DFT results

We ran DD-PBE0 on HSE06 geometries on a substitutional Cr impurity at the Si site (Cr_Si) in α-quartz SiO₂ (charge -1, spin 3/2, about C2 symmetry, nucleus: Cr with 4 O at 1.83 to 1.85 Å, part of the defect and with the most spin) (remark: transition-metal guests' couplings missed their lab check; the orbital term is left out, and may be large) and found that its ⁵³Cr isotropic hyperfine parameter a is 30.1 MHz and its chromium-53 anisotropic hyperfine coupling T (A∥ = a_iso + 2T) is 4.34 MHz.